Simulation summary

## rock-salt MgO with 2 Zn for Mg in 16 formula units, one quasi-random cell, stress-free
r2SCAN+rVV10 results
remark: not checked against measurements
energy with respect to 0.875 rock-salt MgO + 0.125 wurtzite ZnO: 16.8 meV per formula unit